DFT results

1. Sb6Se6Te2S (space group Cm): MACE-MPA-0+D3(BJ) (machine-learned potential) cell volume per atom 27 Å³ per atom